DFT results

Ti4BiSb3 in R3 / DFT (LDA) (remark: doubtful: it includes the strain energy of another functional's geometry) / alloy formation enthalpy from the P213 parent compounds TiBi and TiSb: 6.561 meV per atom